First-principles data

HSE06 predicts that triclinic CdAl2Te2Se2 in P1 has a theoretical energy band gap of 2.6 eV.

HSE06 predicts that tetragonal K4VS4 in P42/nmc has a theoretical energy band gap of 2.0 eV.